DFT results

formula & space group & case & functional & remark & result \\
\hline
B2 CoGa & Pm-3m, #221 & - & DFT (r2SCAN) & - & density of states within about 0.4 eV of the Fermi level 0.581 states/eV per atom \\
Na2OsRuF12 & C2 & - & BLYP & doubtful: it includes the strain energy of another functional's geometry & formation energy -2.27 eV/atom \\
Ta2WMn(110) surface & Fm-3m, #225 & slab thickness = 4.4 Å & PET-OMat-S (machine-learned potential) & - & surface energy 2.61 J/m2 \\
TiIrAu & - & (100)-oriented slab, ~13 Å thick, indexed on the ordered crystal's axes & DFT (PBEsol) & - & density of states within about 0.2 eV of the Fermi level 0.822 states/eV per atom \\
IrCu & P4/nmm, #129 & - & PET-OMat-S (machine-learned potential) & - & volume 13.3 Å³/atom \\
Ag14GaSn & Amm2 & neutral Ag vacancy (site 5 of 7), 32-atom cell, from the pure elements & vdW-DF-cx & doubtful: it includes the strain energy of another functional's geometry & formation energy 1.36 eV \\
MnNi4Si4Ge2 & C2, #5 & - & MACE-MPA-0 (machine-learned potential) & - & formation energy -0.22 eV/atom \\
InSeF & C2/m & sheet, 2 layers & PBEsol+D3(BJ) & - & electron affinity 4.52 eV \\